Calculated properties

Calculations on LuBi₂O₄Br [P4/mmm] with r2SCAN yield a Fröhlich coupling constant for electrons of 1.37, a large electron polaron binding energy of 60.6 meV, a mean LO-phonon energy ELO of 44 meV, an optical dielectric constant entering the Fröhlich polaron model of 5.39 and a static dielectric constant used in the polaron calculation of 22.9. With r2SCAN, we obtain for Na₂PdC₂ [P3̄m1] a Fröhlich coupling constant for electrons of 0.75, a large electron polaron binding energy of 18.5 meV, a mean LO-phonon energy ELO of 24 meV, an optical dielectric constant entering the Fröhlich polaron model of 6.54 and a static dielectric constant used in the polaron calculation of 10.6. Calculations on kyawthuite (BiSbO₄) with r2SCAN yield a Fröhlich coupling constant for electrons of 2.38, a large electron polaron binding energy of 144.2 meV, a mean LO-phonon energy ELO of 58 meV, an optical dielectric constant entering the Fröhlich polaron model of 4.95 and a static dielectric constant used in the polaron calculation of 19.8. With r2SCAN+rVV10, we obtain for LiGeClF2 [P21/m] a Fröhlich coupling constant for electrons of 5.60, a hole Fröhlich coupling constant α of 8.63, a mean LO-phonon energy ELO of 43 meV and a static dielectric constant used in the polaron calculation of 9.1.